First-principles data

[r2SCAN] Ti₂LaKO₆ (C2/c, no. 15): avg. Bader charge (K) = 0.86 e, avg. Bader charge (La) = 2.20 e, avg. Bader charge (Ti) = 2.23 e, avg. Bader charge (O) = -1.25 e